| Formula | System | Method | Remark | Result |
|---|---|---|---|---|
| Ia-3 Lu2O3(110) on F-43m ZnTe(110) | - | r2SCAN+rVV10 with HSE06 band edges | - | hole barrier from Lu2O3 into ZnTe -2.41 eV; electron barrier from ZnTe into Lu2O3 1.27 eV |
| NiGe/AlP(001) interface | - | r2SCAN with HSE06 band edges | this method failed a lab check: a barrier's change between two contacts on one III–V crystal; this method failed a lab check: a barrier's change between two nitrides or other such compounds on Si or Ge | Φ_Bn 0.78 eV; Φ_Bp 1.48 eV |
| Fe3Mo/amorphous Al2O3 interface | - | r2SCAN | a learned potential made the glass | Φ_m,vac (separated metal slab) 4.046 eV; unrelaxed W_ad 2.214 J/m² |
| Ho on BeTe(001) | - | r2SCAN | - | energy per unit interface area -1.21 J/m² |
| P213 CoSi(110) on Pnma SnS(100) | - | r2SCAN+rVV10 | this method failed a lab check: work of separation | work of separation W_sep 0.77 J/m² |
| As substituting for Ge or Si at the SiO2/Si0.5Ge0.5(001) interface | incorporated dose: 0.81x10^14 at/cm2 | r2SCAN | an idealized interface; this method failed its lab check | energy of segregation to the interface from within Si0.5Ge0.5 -0.12 eV |
| R3m NiS(11-20) on P63/mmc Ti3AlC2(0001) | - | r2SCAN+rVV10 | - | work of separation W_sep 4.09 J/m²; shortest interatomic distance across the interface 2.39 angstrom; work function difference (NiS minus Ti3AlC2) 0.57 eV |
| amorphous Ta0.9Sr0.1O2.35 on 4H-SiC | - | r2SCAN with hybrid band edges | a learned potential made the glass | valence band discontinuity (barrier for holes from 4H-SiC into Ta0.9Sr0.1O2.35) 2.347 eV |
| F-43m InSb(100) on I41/amd Mg2NF(001) | - | r2SCAN+rVV10 with HSE06 band edges | - | hole barrier from InSb into Mg2NF 1.87 eV; electron barrier from Mg2NF into InSb -1.71 eV |
| interface of LaScO3 with PbSn0.75Hf0.25O3 on PrScO3(001) | - | a dielectric-dependent hybrid with spin–orbit coupling | - | hole barrier from LaScO3 into PbSn0.75Hf0.25O3 -0.447 eV; computed band gap of LaScO3 6.182 eV; computed band gap of PbSn0.75Hf0.25O3 3.435 eV |
| I-43d Cu15Si4(110) on Pm-3m ScF3(110) | - | r2SCAN+rVV10 | this method failed a lab check: work of separation | work of separation W_sep 0.49 J/m² |
| amorphous Al0.8Nd0.2O1.5/GaN interface | - | dielectric-dependent PBE0 | a learned potential made the glass; 4f levels left out | computed gate dielectric bandgap 6.724 eV |
| interface of Na0.5K0.5NbO3 with BiScO3 on KSbO3(001) | - | a dielectric-dependent hybrid with spin–orbit coupling | this method failed a lab check: barrier for electrons | electron barrier from Na0.5K0.5NbO3 into BiScO3 1.232 eV |
| film of cubic TaN(100) on MgSe2(100) | - | r2SCAN+rVV10 | this method failed a lab check: work of separation | work of separation W_sep 1.28 J/m² |
| Fm-3m NbN(100) on Pmn21 Cu2CdSiS4(010) | - | r2SCAN+rVV10 | this method failed a lab check: work of separation | work of separation W_sep 0.74 J/m² |
| F-43m InP(110) on Aea2 Si2CN4(100) | - | r2SCAN+rVV10 with HSE06 band edges | - | hole barrier from InP into Si2CN4 1.12 eV; electron barrier from Si2CN4 into InP -3.27 eV |
| film of MgPSe3(0001) on ScPdSb(110) | - | r2SCAN+rVV10 | - | work of separation W_sep 0.64 J/m²; shortest interatomic distance across the interface 2.56 angstrom; dipole-induced potential shift at the interface 0.67 eV |
| NiSi2(110)/RbCaF3(110) Schottky contact | - | r2SCAN+rVV10 with HSE06 band edges | this method failed a lab check: a barrier's change between two metals on one substrate | Φ_Bn 2.83 eV; Φ_Bp 5.89 eV |
| Nb3Pt on amorphous HfSiO4 | - | r2SCAN | a learned potential made the glass; this method failed a lab check: effective work function on HfO₂ | effective metal work function 4.102 eV |
| Cm AlGa3N4(010) [wurtzite (11-20)] on R3m BaTiO3(11-20) | - | r2SCAN+rVV10 | - | work of separation W_sep 1.45 J/m²; shortest interatomic distance across the interface 1.78 angstrom; dipole-induced potential shift at the interface 1.08 eV |
| SbPO4 bilayer | - | r2SCAN+rVV10 | - | ideal work of separation 0.471 J/m²; interlayer sliding stiffness 47.2 GPa/nm; gap between the layers' outermost nuclei 1.880 angstrom |
| interface of Hg0.5Mg0.5S0.5Se0.5 with Cd0.125Mg0.875S0.8125Te0.1875 on InP(001) | - | HSE06 with spin–orbit coupling | - | electron barrier from Hg0.5Mg0.5S0.5Se0.5 into Cd0.125Mg0.875S0.8125Te0.1875 1.259 eV; hole barrier from Hg0.5Mg0.5S0.5Se0.5 into Cd0.125Mg0.875S0.8125Te0.1875 0.153 eV; computed band gap of Hg0.5Mg0.5S0.5Se0.5 1.659 eV; computed band gap of Cd0.125Mg0.875S0.8125Te0.1875 3.071 eV |
| film of Ti(10-10) on SnS2(0001) | - | r2SCAN+rVV10 | - | shortest interatomic distance across the interface 2.29 angstrom; dipole-induced potential shift at the interface -2.07 eV |
| P21/m HfS3(001) on Pnnm In4Te3(010) | - | r2SCAN+rVV10 | - | work of separation W_sep 0.16 J/m²; shortest interatomic distance across the interface 3.40 angstrom; dipole-induced potential shift at the interface 0.07 eV |